Within r2SCAN+rVV10, TiReSeTe3 (P3m1) is found to have a formation energy of -0.33 eV/atom.